We ran rMS-RPBEl on Nb4Ta4SiGe3 in Amm2 (remark: doubtful) and found that its near-Fermi-level density of states (DOS, window half-width ≈ 0.4 eV) is 0.525 states/eV per atom.